First-principles data

Within rev-vdW-DF2, BH2 on Ru(0001) with 1.3 hfac nm⁻² preadsorbed (1.59 nm² cell, hfac: hexafluoroacetylacetonate) (remark: this method missed its lab check on clean surfaces; the clean surface's cell may differ in width) is found to have a change in adsorption energy from the clean surface (positive if weaker) of -0.05 eV.